Q: What does ωB97X-D3(BJ) give for the gas-phase reaction Hf(CH3)2Cp2 + Si(O)(OSiH3)3 → Hf(CH2)(CH3)Cp2 + Si(OH)(OSiH3)3 (second reactant: a molecular model of a non-bridging oxygen, which is an Si-O radical; surface modeled: silica)?
A: The Hirshfeld charge on the Hf in the first product is 0.51 e, the O-H distance (new bond in the second product) is 0.96 Å, the O-H Mayer bond order (new bond in the second product) is 0.93 and the Hirshfeld charge on the O at the reaction site in the second product is -0.31 e.

Task: estimate the ωB97X-D3(BJ) result for the gas-phase abstraction HfCl4 + H → HfCl3 + HCl.
Answer: Hirshfeld charge on the Hf in the first product 0.57 e, H-Cl distance (new bond in the second product) 1.28 Å and H-Cl Mayer bond order (new bond in the second product) 0.99